Simulation summary

Calculations on RhAgTe4 (1 0 0) (P2/m) (film thickness 15.4 Å) with PBEsol yield a workfunction of 5.01 eV. Calculations on an ultrathin sheet of In2Sb4Se4Te5 (Cm) (1L) with HSE06+D3(BJ) yield an ionisation energy of 5.45 eV. With PBEsol, we obtain for Rh8Sn (1 1 0) (I4/mmm) (film thickness 11.5 Å) a N(E) within ~0.2 eV of E_F of 1.554 states/eV per atom. With rMS-RPBEl, we obtain for a neutral Sn vacancy (site 5 of 5) in Sn7ZnO8 (Amm2) (32-atom cell, from the pure elements) (remark: doubtful: it includes the strain energy of another functional's geometry) a formation energy E_f of 2.30 eV. With LDA, we obtain for a (10-10) film of MgNi2In (about 11 Å thick (on the ordered crystal's own axes)) a N(E) within ~0.2 eV of E_F of 0.704 states/eV per atom. With PBEsol, we obtain for Li4BaAs2 (R-3m) a hole eff. mass (directional harmonic avg.) of 0.378 m0, a modulus of rigidity (Hill average) of 29.92 GPa, a modulus of elasticity (Hill average) of 70.90 GPa, a single-crystal elastic constant C11 of 86.35 GPa and a single-crystal elastic constant C12 of 15.73 GPa. With r2SCAN, we obtain for Sc2VAsO8 (I-4m2) a modulus of rigidity (Hill average) of 66.03 GPa, a modulus of elasticity (Hill average) of 174.6 GPa, a ScVO4–ScAsO4 mixing energy (I41/amd endmembers as reference) of 1.022 meV atom⁻¹, a Poisson's ratio (Voigt–Reuss–Hill average) of 0.322, a longitudinal sound speed in the polycrystalline material of 7.871 km s⁻¹ and a polycrystalline transverse sound velocity of 4.035 km s⁻¹. With WC, we obtain for the point defect Sn_As (next to 4 Al) in GaAl3As2Sb2 (R3m) (1-in-8 replacement) a theoretical occupied-unoccupied gap of 0.000 eV.